MgZr2N3 in Pnma by GGA-PBEsol → density of states within about 0.4 eV of the Fermi energy 0.168 states/eV per atom, modulus of rigidity (Hill average) 167.2 GPa, Young's modulus (Voigt–Reuss–Hill average) 404.1 GPa, ν_H 0.208, v_L (polycrystal) 8.661 km s⁻¹, polycrystalline transverse sound velocity 5.257 km s⁻¹
intermetallic Ni3CuAl4 in No. 229 by GGA-PBEsol → density of states within about 0.4 eV of the Fermi energy 0.347 states/eV per atom
intermetallic AuInSn in No. 8, zinc dopant on an indium site (site 2 of 4), 1/12 substitution by GGA-PBEsol → density of states within about 0.4 eV of the Fermi energy 0.376 states/eV per atom
intermetallic Sc5RhAg4 in No. 123, tantalum dopant on a scandium site (next to 8 Ag), 1/20 substitution by r²SCAN → density of states within about 0.4 eV of the Fermi energy 0.792 states/eV per atom
tantalum tungsten nitride (Ta2WN3) in No. 187 by HSE → density of states within about 0.4 eV of the Fermi energy 0.286 states/eV per atom
intermetallic Sr2In in No. 157, neutral vacant indium site (9-fold site), supercell of 27 atoms by optB88-vdW → density of states within about 0.4 eV of the Fermi energy 0.913 states/eV per atom
Sr2Pd3AlSi4 in C222 by r²SCAN → density of states within about 0.4 eV of the Fermi energy 0.352 states/eV per atom
Ti3Se4 in P63/m, Ga substituting for Ti, 8.33% Ga by HSE → density of states within about 0.4 eV of the Fermi energy 0.346 states/eV per atom
intermetallic Ca2RhIn8 in No. 123, neutral vacant indium site (site 1 of 3), supercell of 33 atoms by SOGGA → density of states within about 0.4 eV of the Fermi energy 0.444 states/eV per atom
Cs2KCdF6 in C2/m by vdW-DF3-opt2 → density of states within about 0.4 eV of the Fermi energy 0.571 states/eV per atom
hafnium tantalum gallium silicide (Hf2Ta2GaSi) in No. 5 by r2SCAN+SOC → density of states within about 0.4 eV of the Fermi energy 0.453 states/eV per atom
tantalum indium boride (Ta3InB2) in No. 194, neutral vacant indium site, supercell of 36 atoms by r²SCAN → density of states within about 0.4 eV of the Fermi energy 0.388 states/eV per atom
intermetallic SrMg2Sn4 in No. 2, germanium dopant on a tin site (site 4 of 4), 1/16 substitution by r²SCAN → density of states within about 0.4 eV of the Fermi energy 0.361 states/eV per atom
TaMo3SSe7 in P3m1 by HSE06+D3(BJ) → density of states within about 0.4 eV of the Fermi energy 0.157 states/eV per atom
intermetallic Ti2TaSn in No. 131 by GGA-PBEsol → density of states within about 0.4 eV of the Fermi energy 1.389 states/eV per atom
tantalum vanadium molybdenum silicide (TaVMo8Si6) in No. 5, neutral vacant silicon site (next to 8 Mo, 1 Ta and 1 V), supercell of 32 atoms by GGA-PBEsol → density of states within about 0.4 eV of the Fermi energy 0.652 states/eV per atom